Simulation summary

compound, space group, system, method, result
LuNi2B2C, I4/mmm, "(100) surface, 5.2 Å film", r2SCAN, N(E) within ~0.2 eV of EF 0.525 states/eV per atom
Zr2Ti2CrN5, Immm, "(010) surface, 6.5 Å film", PBEsol, N(E) within ~0.2 eV of EF 0.401 states/eV per atom; spin polarization near EF 14.64 %; highest spin magnetic moment among all atomic sites 2.528 μB
Zr3TaSe8, P2/m, "2D slab, 1 layer", optB86b-vdW, N(E) within ~0.2 eV of EF 0.323 states/eV per atom
B2 NiAl, -, "(1 1 0) face, 8.1 Å film", optB86b-vdW, N(E) within ~0.2 eV of EF 0.489 states/eV per atom